When MnFe3Co3 (space group Fmm2, No. 42) is calculated with r²SCAN+rVV10, the average DOS within approximately ±0.2 eV of the Fermi level is 0.538 states/eV per atom, the spin polarization P close to the Fermi level is -42.47 % and the maximum spin magnetic moment on a single atom is 3.316 Bohr magnetons.

When Ni2CuAl4 (space group C2/m, No. 12) is calculated with r²SCAN, the average DOS within approximately ±0.2 eV of the Fermi level is 0.329 states/eV per atom, the G_VRH is 54.02 GPa, the Young's modulus (Voigt–Reuss–Hill average) is 140.2 GPa, the Voigt-Reuss-Hill Poisson ratio ν_VRH is 0.298, the longitudinal sound velocity vl (polycrystalline) is 6.074 km s⁻¹ and the polycrystalline shear wave velocity is 3.261 km s⁻¹.